Calculated properties

formula & symmetry & method & V/N [Å3/atom] \\
\hline
MgNiPd14 & Amm2 & r²SCAN & 14.8 \\
C$_{14}$H$_{28}$CoN$_{2}$O$_{12}$ & No. 2 & r2SCAN+U+rVV10 & 8.6 \\
Na5AcBr8 & I-4 & r2SCAN+rVV10 & 27.7 \\
Br$_{3}$CsRb$_{2}$ & No. 71 & r2SCAN+rVV10 & 42.5 \\